Computed values

With HSE06, we obtain for InAl4GaN6 (space group Cm, No. 8) (remark: doubtful: it includes the strain energy of another functional's geometry) a mixing enthalpy with respect to P31m InGa5N6 and P31m InAl5N6 of -4.874 meV atom⁻¹.

With PET-OMAD-S (machine-learned potential), we obtain for InAl3Ga2N6 (space group Cm, No. 8) a mixing enthalpy with respect to P31m InGa5N6 and P31m InAl5N6 of -7.365 meV atom⁻¹.